First-principles data

Within PET-OMat-S (machine-learned potential), Mn2CoIn in F-43m (remark: not the ground state) is found to have a volume of 14.5 Å³/atom.
Within DFT-LDA, NiCuAl2 in #225 is found to have a density of states within about 0.2 eV of the Fermi level of 0.221 states/eV per atom and a mean Fermi velocity of 10.45 10⁵ m/s.
Within r2SCAN+rVV10, YNi2Cu4 in #139 (same cell size and shape as YNi2Zn4) is found to have a calculated band gap of 0.00 eV.
ZnPtAs in #216 was studied in HSE03+SOC (remark: without LO-TO splitting), where its highest zone-center phonon equals 162 cm-1.
Within rVV10, Ge2In2S5 in #164 is found to have a formation energy of -0.52 eV/atom.
Within HSEsol, HfPd2P2 in #164 is found to have a density of states within about 0.2 eV of the Fermi level of 0.514 states/eV per atom.
Within DFT (PBEsol), Rb2AsCl5 in #107 is found to have a shear modulus (Hill average) of 6.88 GPa, a Young's modulus (Hill average) of 17.32 GPa, an elastic constant C11 of 20.43 GPa, an elastic constant C12 of 6.37 GPa and an elastic constant C13 of 8.49 GPa.
Na2Mg2SbAs in #99 ((1,1) superlattice) was studied in DFT (PBEsol), where its volume equals 24.9 Å³/atom.
Within HSE06 hybrid DFT, Al3CuNi2 in #74 is found to have a formation energy of -0.42 eV/atom.
rhodium monoboride (RhB) in #109 was studied in BEEF-vdW, where its density of states within about 0.2 eV of the Fermi level equals 0.364 states/eV per atom, its mean Fermi velocity equals 3.122 10⁵ m/s, its Drude plasma energy (mean over directions) equals 3.491 eV, its Drude plasma energy (in the basal plane) equals 3.247 eV, its Drude plasma energy (along c) equals 3.933 eV and its resistivity times mean free path, ρλ (mean over directions) equals 18.52 10⁻¹⁶ Ω m².
Within PET-OMat-S (machine-learned potential), Li2GeSTe2 in #156 is found to have a volume of 22.1 Å³/atom.
Within r2SCAN meta-GGA, TiMnIrNi in Pmmm (remark: not the ground state) is found to have a formation energy of -0.58 eV/atom.
SnPbTi2O6 in #107 was studied in HSE06 hybrid DFT, where its volume equals 13.5 Å³/atom.
Within GFN1-xTB (tight binding), B5N2P2As in I-4m2 (-2% uniaxial strain along [001]) is found to have a calculated smallest direct gap of 2.300 eV.
Within DFT (PBEsol), Zr2InC in #160 is found to have a resistivity times mean free path, ρλ (mean over directions) of 21.77 10⁻¹⁶ Ω m², a resistivity times mean free path, ρλ (in the basal plane) of 15.55 10⁻¹⁶ Ω m², a resistivity times mean free path, ρλ (along c) of 108.0 10⁻¹⁶ Ω m², a Poisson's ratio (Hill average) of 0.228, a longitudinal speed of sound in a polycrystal of 5.775 km/s and a transverse speed of sound in a polycrystal of 3.430 km/s.
Ta2Ti2Ir3Rh in Fmmm was studied in MACE-MPA-0 (machine-learned potential), where its formation energy equals -0.66 eV/atom.